Computed values

a-HfO2 (6.7 OH/nm²), reaction O-H* + Hf(MeCp)2Me(OMe) → O-Hf(MeCp)2Me* + MeOH (Hf(MeCp)2Me(OMe) = methoxo(methyl)bis(methylcyclopentadienyl)hafnium) at a full inhibitor layer of bis(dimethylamino)dimethylsilane (bound by SiMe2(NMe2)2 + H* → SiC4H12N* + C2H7N; 1.7 per nm²), 1.19 nm² cell / ωB97M-V//r²SCAN+rVV10 (remark: not checked against measurements; a surface atom is drawn up, over an unknown barrier; from a constrained structure, not a true saddle; one patch of a glass that a learned potential made) / ΔE‡ relative to the separated reactants 0.95 eV / transition-state energy relative to the adsorbed state 1.81 eV / increase in TS energy caused by the inhibitor, relative to the uninhibited surface, each at its best site 1.70 eV
CH3CH2I adsorbed on Ir(111) precovered with 1.9 hfac per nm², 1.61 nm² cell, hfac: hexafluoroacetylacetonate / rev-vdW-DF2 (remark: this method missed its lab check on clean surfaces) / E_ads (negative if bound) -1.24 eV
a-Si3N4 (NH2 areal density = 4.3 nm⁻², NH areal density = 4.3 nm⁻²), etch step (*N)SiF3 + H2O(g) → *NH + SiF3(OH)(g) (H2O breaking the last Si-N back bond; once the site has reacted with 2 HF; the site also has a dative bond to *NH2), at the Si that starts bonded to F at 1.61, F at 1.61, F at 1.63, N at 1.73 and N at 2.15 Å, whose 1.73 Å bond breaks, 1.16 nm² cell / RPBE//r²SCAN+rVV10 (remark: not checked against measurements; its edge-sharing tetrahedra may be unusually reactive; one patch of a glass that a learned potential made; one site of one small amorphous model; the surface is metastable, as it has a lower form) / E(separated products) − E(separated reactants) -0.73 eV / reaction energy from separated reactants to adsorbed products -0.84 eV / desorption energy of the gas-phase product 0.10 eV
Zr (zirconium) (No. 194), Y_Zr at the (0001) I2 stacking fault / PBEsol on r²SCAN geometries (remark: not checked against measurements) / ΔE_seg (site adjacent to the fault plane, nearest position, negative = segregation favored) 0.064 eV / ΔE_seg (most favorable site near the fault, negative = segregation favored) 0.034 eV
Al/Ta co-substituted anatase TiO2 with 1 Al and 1 Ta on the Ti sublattice per 8 f.u., lowest arrangement found, stress-free, space group P-42m / r²SCAN+rVV10 (remark: not checked against measurements) / O-projected weight of the valence band edge 0.97 / Ti-projected weight of the conduction band edge 0.98
2×1-reconstructed Si(001), otherwise H-terminated, reaction SiH3Cl(g) → SiH3* + Cl* (dissociative adsorption) at neighbouring atoms of two dimers in one row (bare Ge and bare Ge), 2.36 nm² cell / HSE06-D3(BJ)//r²SCAN+rVV10 (remark: not checked against measurements) / adsorption energy prior to reaction, negative for binding -0.53 eV / product energy referenced to the separated reactants -2.11 eV
AlI/Mo(110) / RPBE//rev-vdW-DF2 (remark: the same calculation in rev-vdW-DF2 missed its lab check on binding energies) / free energy of adsorption with harmonic vibrational contributions at 200 °C and 10 Pa -1.17 eV / free energy of adsorption with harmonic vibrational contributions at 300 °C and 10 Pa -0.93 eV / free energy of adsorption with harmonic vibrational contributions at 400 °C and 10 Pa -0.69 eV
gas-phase reaction Ga(EtCp)3 → Ga(EtCp)2 + EtCp / a collision-limit estimate on ωB97M-V//PBE0-D3(BJ) (remark: not checked against measurements) / log10 of an upper bound on the high-pressure rate constant in s⁻¹ at 200 °C -6.4 / log10 of an upper bound on the high-pressure rate constant in s⁻¹ at 300 °C -1.4 / log10 of an upper bound on the high-pressure rate constant in s⁻¹ at 400 °C 2.0
breaking of the Ge-Si bond in a cluster model of SiGe, GeH2(SiH3)-SiH3, on reaction with NH3 in the aqueous phase, 3 further explicit waters, etchant at 1 mol/L, direct path with no adduct / ωB97M-V/C-PCM//B3LYP-D4 (remark: this method missed its lab check) / Gibbs free energy of the reactant complex relative to the separated reactants at 25 °C 37.2 kJ mol⁻¹ / Gibbs free energy change from the separated reactants to the bond-cleaved intermediate bearing a new group on the central atom at 25 °C 169.7 kJ mol⁻¹ / Gibbs free energy of TS2 (2 H transfers) relative to the separated reactants at 25 °C 183.1 kJ mol⁻¹ / Gibbs free energy change from the separated reactants to the product complex at 25 °C 45.1 kJ mol⁻¹
bare TiN(100), C atom (bonded to 3 H and C; one of 2 alike) of intact adsorbed AlMe2(OiPr), coverage 0.86 per nm² / r²SCAN ΔSCF on r²SCAN+rVV10 geometries (remark: not checked against measurements; the hole is probably overscreened in this small cell) / core-level C 1s binding-energy shift (relative to C bonded to 3 H and C in gaseous AlMe2(OiPr), after adding the adsorbate-free surface's work function) -1.53 eV / final-state (screening) part of the C 1s shift (relative to C bonded to 3 H and C in gaseous AlMe2(OiPr), after adding the adsorbate-free surface's work function) -1.88 eV
gas-phase dissociative ionization e⁻ + ZnCp → Zn⁺ + Cp + 2 e⁻ / CCSD(T)//ωB97X-D3(BJ) (remark: not checked against measurements) / 0 K thermochemical limit for the reaction 10.32 eV
InGaZnO4 quenched into the amorphous state at 3 K ps⁻¹, O atom (bonded to 3 In and 1 Ga; to 2 In and 1 Ga without the defect; 2.59 Å from the defect) at interstitial H (charge -1; as H on metal; nearest metals Zn at 1.8 Å, In at 2.0 Å, Zn at 2.1 Å, Ga at 3.1 Å and Ga at 3.4 Å) / DFT (r2SCAN) (remark: such values missed their lab check; a learned potential made the glass; usually not the lowest form at this charge; includes a lasting rearrangement of the glass) / NQCC C_Q for ¹⁷O 3.81 MHz / electric-field-gradient (EFG) asymmetry η 0.76
the product complex of the gas-phase ligand exchange CrO2Cl2 + Al(CH3)3 → CrO2(CH3)Cl + Al(CH3)2Cl, singlet / PBE0-D3(BJ)//ωB97X-D3(BJ) (remark: not checked against measurements) / relative enthalpy ΔH at 298 K (isolated reactants taken as zero) -154.4 kJ mol⁻¹
WOF3 adsorbed on Si-terminated tetragonal WSi2(112) / detailed balance with unit sticking on rev-vdW-DF2 (remark: this method missed its lab check on binding energies; some starts fell apart, so it may be short-lived) / log10 of the rate constant for desorption in s⁻¹ at 200 °C -15.9 / log10 of the rate constant for desorption in s⁻¹ at 300 °C -9.8 / log10 of the rate constant for desorption in s⁻¹ at 400 °C -5.6
Sr-Ag compound SrAg5 (No. 191), (0001) top surface, current in that plane and perpendicular to [11-20], single crystal with fully diffuse surfaces / r²SCAN + a Boltzmann size-effect model (remark: not checked against measurements; its bulk resistivity comes from a calculation that missed its lab check) / thin-film resistivity at 295 K and 5 nm thickness 21.8 μΩ-cm / thin-film resistivity at 295 K and 10 nm thickness 16.5 μΩ-cm / thin-film resistivity at 295 K and 20 nm thickness 13.4 μΩ-cm
wurtzite AlN alloyed with Gd at 8.33% of the cation sites, (0001) film at -2% biaxial strain, one quasi-random Al44Gd4N48 cell / DFT (r2SCAN) (remark: not checked against measurements) / static dielectric constant in the c-plane, strain-clamped 8.34 / static dielectric constant along c at fixed strain 9.92
Hf2Si2O5N2 with an amorphous structure, reaction Hf-N + H2O → Hf-OH + H-N of one molecule with one Hf-N bond, at one 2.12 Å bond picked as typical, with the attacked Hf bonded to 3 O and 2 N, and the leaving N to 1 Si and 2 Hf at angles of 99° and 135° to the bond / r²SCAN+rVV10 (remark: not checked against measurements; a learned potential made the glass; the search is unsure in glasses with a metal) / initial-state energy (molecule next to the bond) referenced to the free gas and the bare glass 0.20 eV
amorphous In-Ga-Zn oxide (In:Ga:Zn = 1:3:6), O atom (bonded to 1 In, 1 Ga and 1 Zn at 1.83 to 2.12 Å), defect-free, quenched sample 2 / HSE06 on r²SCAN geometries (remark: such values missed their lab check; a learned potential made the glass) / NQCC C_Q for ¹⁷O 4.25 MHz
AlBrCl3(ads) → AlBrCl2(ads) + Cl(ads) on Al3Sc(111) with mixed Al/Sc termination / r²SCAN+rVV10//rev-vdW-DF2 (remark: this method puts whole depositions too far uphill) / ΔEr (each adsorbed species calculated separately) -0.73 eV
H–Si(100)(2×1) with one Si–H bond per dimer atom, O atom (in ClOS; bonded to S, and to Si of the surface) of reacted SOCl2 (split into ClOS (on Si) and Cl (on Si)), coverage 0.85 per nm² / r²SCAN ΔSCF on r²SCAN+rVV10 geometries (remark: its lab check passed, but had no case like this; other products may be lower) / O 1s binding energy (referenced to the vacuum level of the adsorbate-free surface, calibrated to one measured line) 537.00 eV
chlorine impurity at the (10-13)[1-210] symmetric tilt boundary in hexagonal close-packed ruthenium, one solute atom per 0.67 nm² / DFT (r2SCAN) (remark: not checked against measurements; the host has moments that may be an artifact) / segregation energy to the free surface, referenced to a substitutional solute in bulk Ru, most favourable site on either fracture surface (negative favours segregation) -6.57 eV
amorphous gallium-zinc oxide (1:5 Ga:Zn), Ga atom (neighbours O at 1.82, 1.84, 1.88 and 1.89 Å; nearest metal Zn at 3.05 Å; 2.28 Å from the defect) at interstitial H (charge +1; as a hydroxyl; nearest metals Ga at 2.3 Å, Zn at 2.6 Å, Ga at 2.7 Å, Zn at 2.9 Å and Zn at 3.1 Å) / r²SCAN ΔSCF (remark: not checked against measurements; a learned potential made the glass; without the cell's charged background, about 0.2 eV higher per unit of positive charge) / Ga 2p core-level shift (CLS) from the mean Ga binding energy in the pristine film 0.00 eV
CH4 on 1 ML H-capped 4H-SiC(0001) (one H atop each top Si), coverage 1.02 per nm², intact / r²SCAN+rVV10 / closest-contact distance between adsorbate C and surface H atoms not bonded to each other 3.18 Å / largest change in d(C–H) from the free to the adsorbed molecule 0.001 Å
amorphous MoO3 with 4.1 OH/nm² (model of the native oxide on Mo), bis(ethylcyclopentadienyl)ruthenium adsorbed, 1.46 nm² cell / optB88-vdW//r²SCAN+rVV10 (remark: not checked against measurements; an electron probably moves on adsorption; its electronic state is in doubt; one patch of a glass that a learned potential made; the adsorbed molecule is an ion) / adsorption energy for molecular (undissociated) adsorption, negative if favorable -1.64 eV